Calculated properties

Formula	Space group	System	Method	Remark	Result
P42/nmc-phase Hf0.5Zr0.5O2 with 6.25% La and 3.12% Ce cation substitution, compensated by vacancies on 1.56% of the O sites	-	zero stress, one Zr15Hf14La2CeO63 special quasirandom structure (SQS)	HSE06 on r²SCAN+rVV10 geometries	not checked against measurements	highest occupied level relative to that of the polar Pca2_1 phase, aligned at the anions -0.12 eV; conduction-band offset relative to the polar Pca21 phase (anion-aligned) -0.28 eV
adsorbed CH3I on the silicon-terminated (210) surface of HfSi (indexed with b < c < a)	-	-	optB88-vdW//rev-vdW-DF2	the same calculation in rev-vdW-DF2 missed its lab check	adsorbate binding energy (negative = attractive) -1.03 eV; formation energy taking CH4(g), HI(g) and H2(g) as reference states -0.39 eV
Sn(CH3)4 + SiH2Cl2 → Sn(CH3)3Cl + SiH2ClCH3 ligand-exchange transition state in the gas phase	-	singlet pathway	ωB97X-D3(BJ)	-	imaginary frequency magnitude 27 cm⁻¹; tin–silicon interatomic distance for the additional bond joining the reactants 3.02 Å; Mayer bond order (MBO) of the additional Sn–Si bond linking the reactants 0.14; net charge of the first reactant fragment from Hirshfeld population analysis 0.40 e
Rh(acac)(cod)/N2H4 thermal ALD process for Rh on Rh(100)	-	doses: 10 Pa for 2 s then 100 Pa for 10 s, with 5 s purges, acac: acetylacetonate, cod: 1,5-cyclooctadiene	a mean-field microkinetic model on rev-vdW-DF2 (worse than guessing on published processes)	this model missed its lab check; the model has no sink for the precursor's carbon, so any that stays limits growth; no sign that the precursor is stable; rests on which adsorbates are assumed to crowd each other; the precursor may go on decomposing, so the real window may end far lower; the film may be impure	ALD window upper limit (scan range 50–400 °C) 400 °C
wurtzite GaN	P63mc	Fe on Ga's site next to P on N's site, charge -1, Cs symmetry	r²SCAN	-	average distance between the defect P atom and 3 neighboring Ga atoms 2.197 Å; net spin magnetic moment 4 μ_B
reaction Al(C2H5)2(acac)* → Al(C2H5)2* + acac* on Al/Cu-terminated η2-CuAl(001) (axes b < c < a)	-	acac: acetylacetonate	rev-vdW-DF2	this method puts whole depositions too far uphill	Δ_rE for separately adsorbed species 0.85 eV
diamond-cubic Ge	Fd-3m	Sb on Ge's site next to interstitial F, at the measured lattice, charge 0	r²SCAN	-	Ge Bader charge averaged over 3 atoms located 2.5 Å from the center of the defect 0.03 e; Ge Bader charge averaged over 3 atoms located 3.1 Å from the center of the defect 0.16 e; Ge Bader charge averaged over 3 atoms located 3.7 Å from the center of the defect 0.05 e; net atomic charge from Bader analysis for one Ge atom 3.8 Å from the center of the defect -0.06 e; Ge Bader charge averaged over 4 atoms located 4.2 Å from the center of the defect 0.00 e; Ge Bader charge averaged over 3 atoms located 5.5 Å from the center of the defect -0.03 e
indium-doped ZnSe (F-43m) with a dopant concentration of 3.4×10²⁰ atoms/cm³ (1.56% of the zinc replaced)	-	neutral dopants in a periodic supercell, undoped r2SCAN lattice parameters, without SOC	TASK on r²SCAN geometries	not checked against measurements; its carriers are neither clearly free nor bound	mean energy of the majority-spin In s level in the conduction band (above the valence band edge) 2.91 eV; bottom of the majority-spin In s level in the conduction band (above the valence band edge) 2.83 eV; top of the majority-spin In s level in the conduction band (above the valence band edge) 2.96 eV; filling of the majority-spin In s level in the conduction band 95 %; share on In of the majority-spin In s level in the conduction band 32 %
(CH3)3CNH2 adsorbed on CH2CHCHCH2-precovered Ru(0001) with 2.0 CH2CHCHCH2 per nm²	-	periodic surface cell of 1.02 square nanometres	RPBE//rev-vdW-DF2	the same calculation in rev-vdW-DF2 missed its lab check on clean surfaces	adsorbate binding energy (negative = attractive) 0.18 eV; change in adsorption energy relative to the clean surface (positive = weaker binding) 0.48 eV
bilayer of PtSSe (Se-Pt-S from the bottom) on PtSSe (S-Pt-Se from the bottom) midway between AbC AbC and AbC BcA stacking	-	bottom-up stacking notation, uppercase anions	r²SCAN+rVV10	not checked against measurements	total energy relative to the AbC AbC-stacked bilayer 16.57 meV per unit cell; distance from the top atomic plane of the lower layer to the bottom atomic plane of the upper layer 3.279 Å
clean m-HfO2(-111)	-	C atom (bonded to H and 3 F) of intact adsorbed CHF3, coverage = 0.76/nm2	HSE06 ΔSCF on r²SCAN+rVV10 geometries	its lab check passed, but had no case like this; less sure, as electrons probably drifted into a level that the hole pulls down	binding energy E_b of the carbon 1s level with respect to the vacuum level of the surface without adsorbates (calibrated to one measured line) 298.18 eV
ordered Hf0.5Zr0.5O2	Pc	complex of a La-for-Zr substitution and interstitial H (La_Zr–H_i), polar orthorhombic phase, Hf and Zr in alternate (001) planes, charge 0, C1 symmetry, local vibrational mode: the highest of 2, mainly a stretch of O-H	r²SCAN	-	mode kinetic energy fraction on the defect H 0.94; squared amplitude of the normalised mass-weighted eigenvector on one O atom at a distance of 0.97 Å from the defect H 0.06
w-AlN	-	complex of a B-for-Al substitution and a native N interstitial (B_Al–N_i), charge +2, spin 1/2, about Cs symmetry, nucleus: Al with 4 N at 1.85 to 2.09 Å, 2.98 Å from the atom with the most spin, mean of 2 alike	r²SCAN on HSE06 geometries	the isotropic part lacks core polarization	a_iso(²⁷Al) 32.5 MHz; ²⁷Al anisotropic hyperfine constant b (A∥ = a + 2b) 4.27 MHz
cubic In2O3	-	complex of a Ga-for-In substitution and an In vacancy defect (Ga_In–Vac_In), In sites: CN = 6 to O, d_avg = 2.19 Å, and CN = 6 to O, d_avg = 2.19 Å, M = 1 μB (q = 0), 0 μB (q = -1)	HISS	the host also self-traps holes; such barriers missed their lab check, and real ones can be far lower	non-radiative hole-capture barrier by Marcus theory, starting from charge state -1 0.18 eV
Ni(111) (one adatom)	-	reaction Ni(CH3COO)2* → Ni(CH3COO)2(g) at the added Ni atom (originally bonded to 3 Ni), in-plane supercell area: 1.30 nm2	r²SCAN+rVV10	not checked against measurements; a structure isn't fully relaxed; another spin state is close in energy	energy required for desorption of the etch product 3.12 eV
Ni at the coincidence interface of Rh(111) with Ta-terminated WC-type TaN(0001)	-	one solute atom per 1.00 nm², matched at 16:13 surface cells, rotated by 13.9°, TaN strained by 1.5% and 1.5%	RPBE	not checked against measurements; an idealized interface, with no sites tried inside the TaN	solute binding energy at the most stable site relative to a substitutional site in bulk Rh, negative if bound -0.19 eV
AlNi3	Pm-3m	N diffusing interstitially	RPBE + harmonic transition-state theory on rescaled r²SCAN geometries and vibrations	not checked against measurements; run without spin, though r2SCAN would give the crystal moments	log₁₀[D(100 °C)/(m² s⁻¹)] -33.1; log₁₀[D(400 °C)/(m² s⁻¹)] -20.6; log₁₀[D(800 °C)/(m² s⁻¹)] -14.8; activation energy for diffusion from the Arrhenius slope at 400 °C 2.07 eV; log10 D_0 (D_0 in m²/s, T = 400 °C) -5.1
NH2/OH/NH-terminated a-Si2N2O (1.7, 3.4 and 3.4 groups/nm², respectively)	-	etch step (*O)Si(OH)3 + H2O(g) → *OH + Si(OH)4(g) (H2O breaking the last Si-O back bond; once the site has reacted with 2 H2O), initial d(Si-O) = 1.62, 1.63, 1.63, 1.68 Å at the reacting Si, 1.68 Å bond broken, cell area 1.18 nm²	r²SCAN+rVV10	its edge-sharing tetrahedra may be unusually reactive; one patch of a glass that a learned potential made; one site of one small amorphous model; the product has a lower form; the surface is metastable, as it has a lower form	calculated gap between the highest occupied and lowest unoccupied levels of the thin slab, surface states included, after the step and loss of any gaseous product 4.37 eV
non-crystalline In-Ga oxide of metal composition In:Ga = 1:1	-	O atom (bonded to 3 In and 1 Ga; to 3 In without the defect; 2.69 Å from the defect) at an O vacancy holding one H (charge -1; as H on metal; the missing O was bonded to 3 In and 1 Ga; nearest metals Ga at 1.9 Å, In at 2.4 Å, In at 2.6 Å, In at 2.7 Å and In at 3.1 Å)	r²SCAN	not checked against measurements; a learned potential made the glass; it may ionize in a larger cell; metals trap two of the electrons, and in HSE06 such forms are almost never as stable as charge +1; includes a lasting rearrangement of the glass; without the cell's charged background, about 0.2 eV higher per unit of positive charge; with the core hole its sign may differ	initial-state O 1s core-level binding energy shift relative to the O average in the defect-free film 0.29 eV; initial-state chemical shift of the O 1s XPS binding energy from the same atom's defect-free value 0.82 eV
amorphous MoN with one added B atom	-	atom relaxed after insertion at the largest voids, unweighted mean over sites	RPBE on r²SCAN geometries	not checked against measurements; a learned potential made the glass; an estimate, as the glass settled further at some sites	solution energy relative to bulk B -0.18 eV
gaseous SiBr2	-	name: dibromosilylene	binary-encounter-Bethe (BEB) theory on Hartree-Fock orbitals with an ωB97M-V threshold	this method missed its lab check	total electron ionization (EI) cross-section maximum 11.2 Å²
beta-Ga2O3	C2/m	C on O's site next to Ca on Ga's site, charge 0, spin 1/2, on the O site with 3 Ga at a mean 1.91 Å and the Ga site with 6 O at a mean 2.00 Å, about C1 symmetry, nucleus: O with 3 Ga at 1.83 to 1.99 Å, 2.71 Å from the atom with the most spin	r²SCAN on HSE06 geometries	in a test radical the isotropic part was over 25% off the all-electron value	¹⁷O isotropic hyperfine coupling constant -24.2 MHz; ¹⁷O anisotropic HFCC A_aniso (A∥ = A_iso + 2A_aniso) -5.04 MHz
SiCl4 coadsorbed with a pre-existing acetylacetonate adlayer (1.9 acac per nm²) on a Ni/Si-terminated NiSi(111) slab	-	1.54 nm² cell, acac: acetylacetonate	r²SCAN+rVV10//rev-vdW-DF2	the same calculation in rev-vdW-DF2 missed its lab check on clean surfaces; the clean surface's cell may differ in width	change in adsorption energy relative to the clean surface (positive = weaker binding) -0.10 eV
cleavage of hydrogen from surface-bound AlH(CH3), with Al(CH3) and H both staying adsorbed, on Ni2Al3(10-11) terminated by aluminum	-	-	RPBE//rev-vdW-DF2	this method puts whole depositions too far uphill	Δ_rE for separately adsorbed species -0.13 eV